transition-state theory on PBEsol with r2SCAN+rVV10's prefactor predicts that a single Zn adatom on bare monoclinic HfO2(-111) (remark: the same calculation in r2SCAN+rVV10 missed its lab check on barriers) has a rate per path of hopping in the second easiest direction (25 °C) of 5.9e+08 s⁻¹, a rate per path of hopping in the second easiest direction (100 °C) of 4.9e+09 s⁻¹, a rate per path of hopping in the second easiest direction (250 °C) of 5.7e+10 s⁻¹ and a rate per path of hopping in the second easiest direction (400 °C) of 2.2e+11 s⁻¹.